Calculated properties

Formula & Space group & Case & Method & Remark & Result \\
\hline
baddeleyite (ZrO2) & - & pair made of substitutional aluminum on the zirconium site and substitutional calcium on the zirconium site & PBE0 & the host may rearrange around Al_Zr–Ca_Zr(-1) & transition level above valence band (-1/-3) 2.29 eV \\
AgPS & Pnma, #62 & vacant phosphorus site & HSE & - & transition level above valence band (+1/0) 0.50 eV; transition level below conduction band (+1/0) 0.39 eV; transition level above valence band (0/-1) 0.71 eV; transition level below conduction band (0/-1) 0.18 eV \\